r²SCAN+rVV10 run on SnCs₂GeBr₆ [R3m] finished: net magnetic moment = 0.00 μB per atom
DFT-r2SCAN run on Li4SCl2 [R-3m] finished: net magnetic moment = 0.00 μB per atom
DFT-r2SCAN run on AlLiSi₂S₆ [Fdd2] finished: net magnetic moment = 0.00 μB per atom
DFT-r2SCAN run on Pb₂CdCa [P4/mmm] finished: net magnetic moment = 0.00 μB per atom